r2SCAN meta-GGA gives a Mo-on-Ge substitution (Mo_Ge) (6-fold site) in tetragonal germanium nitride (Ge3N4) in I41/amd, tetragonal (substituted fraction x = 1/12) a substitution energy of 0.8 eV.
r2SCAN+SOC predicts that a Pd-on-Rh substitution (Pd_Rh) (site 1 of 3) in monoclinic Sc2Ir3Rh3B4 in P2/m, monoclinic (substituted fraction x = 1/6) (remark: doubtful: it includes the strain energy of another functional's geometry) has a substitution energy of 0.6 eV.
HSE06 hybrid DFT predicts that an Al-on-Si substitution (Al_Si) in rhombohedral TaNiSi in R-3m, rhombohedral (substituted fraction x = 1/8) (remark: doubtful: it includes the strain energy of another functional's geometry) has a substitution energy of 0.2 eV.
DFT (PBEsol) gives an Ag-on-Pd substitution (Ag_Pd) in delta-Pd2Al3 (substituted fraction x = 1/18) a substitution energy of 1.7 eV.
DFT (PBEsol) predicts that Sn substituting for Tl in TlPO4 in Cmcm (1 in 6) has a substitution energy of -2.1 eV.
r2SCAN meta-GGA predicts that a Sn-on-Zr substitution (Sn_Zr) in monoclinic SrZrGeO5 in C2/c, monoclinic (substituted fraction x = 1/4) has a substitution energy of 5.5 eV.
r2SCAN meta-GGA predicts that a N-on-S substitution (N_S) (site 4 of 4) in trigonal ZrMoS4 in P-3m1, trigonal (substituted fraction x = 1/32) (remark: doubtful: it includes the strain energy of another functional's geometry) has a substitution energy of 2.2 eV.
DFT (PBEsol) predicts that a Ge-on-P substitution (Ge_P) in tetragonal ordered GaP0.5Sb0.5 in I-42d, tetragonal (substituted fraction x = 1/10) has a substitution energy of 1.1 eV.